Computed values

Formula & Theory & Remark & Adsorption energy relative to the free atom (negative = bound) [eV] \\
\hline
cobalt adatom on copper (110) & RPBE & the same calculation in r2SCAN+rVV10 missed its lab check on metal adatoms & -2.979 \\